Calculated properties

Within RPBE, a regular Si-N bond near the interface of nitrided SiO2 on Si0.75Ge0.25(110) strained to Si (0.2 Å into the amorphous SiO2 from interface 1, total charge 0, reaction: Si-N + H2 → Si-H + H-N) (remark: one path at one site in one model; may include a change elsewhere in the stack; not checked against measurements) is found to have a relative energy of the initial state (zero: separated neutral site and H2 gas molecule) of 1.47 eV, an ETS − E(site⁰) − E(H2, gas) of 2.46 eV and an energy of the final state with respect to the neutral site plus free H2 of 0.71 eV.
Within HISS, a regular Si-O bond near the interface of orthorhombic Hf0.5Zr0.5O2(100) on amorphous SiO2 (0.1 Å into the amorphous SiO2 from interface 2, total charge 0, reaction: among the atoms of Si-O + H2, a step that breaks Si-O and H-H and forms Zr-O, Si-H and O-H) (remark: one path at one site in one model; not checked against measurements) is found to have a relative energy of the initial state (zero: separated neutral site and H2 gas molecule) of -0.03 eV and an energy of the final state with respect to the neutral site plus free H2 of 1.82 eV.
an O vacancy near the interface of SiO2 on the polar faces of GaN (6.1 Å into the amorphous SiO2 from interface 1, the Ga face, (0001), of GaN against SiO2, total charge 0, reaction: Si-Si + H2 → Si-H + H-Si) was studied in r²SCAN+rVV10 (remark: one path at one site in one model; may include a change elsewhere in the stack; not checked against measurements), where its relative energy of the initial state (zero: separated neutral site and H2 gas molecule) equals -0.06 eV, its ETS − E(site⁰) − E(H2, gas) equals 1.95 eV and its energy of the final state with respect to the neutral site plus free H2 equals -1.79 eV.
a regular Si-O bond near the interface of Al2O3 on 4H-SiC(0001) (0.0 Å into the amorphous Al2O3 from interface 1, the Si face, (0001), of 4H-SiC against Al2O3, total charge 0, reaction: Si-O + H2 → Si-H + H-O) was studied in RPBE (remark: one path at one site in one model; not checked against measurements), where its relative energy of the initial state (zero: separated neutral site and H2 gas molecule) equals 1.07 eV, its ETS − E(site⁰) − E(H2, gas) equals 3.27 eV and its energy of the final state with respect to the neutral site plus free H2 equals 2.31 eV.
Within HSE06, a regular Si-O bond near the interface of SiO2 on Ge(001) (1.8 Å into the amorphous SiO2 from interface 1, total charge 0, reaction: Si-O + H2 → Si-H + H-O) (remark: one path at one site in one model; may include a change elsewhere in the stack; not checked against measurements) is found to have a relative energy of the initial state (zero: separated neutral site and H2 gas molecule) of 0.02 eV, an ETS − E(site⁰) − E(H2, gas) of 2.39 eV and an energy of the final state with respect to the neutral site plus free H2 of 1.12 eV.
Within r²SCAN+rVV10, an O vacancy near the interface of SiO2 on the polar faces of 4H-SiC (2.6 Å into the amorphous SiO2 from interface 2, the C face, (000-1), of 4H-SiC against SiO2, total charge 0, reaction: Si-Si + H2 → Si-H + H-Si) (remark: one path at one site in one model; not checked against measurements) is found to have a relative energy of the initial state (zero: separated neutral site and H2 gas molecule) of -0.06 eV, an ETS − E(site⁰) − E(H2, gas) of 1.97 eV and an energy of the final state with respect to the neutral site plus free H2 of -1.31 eV.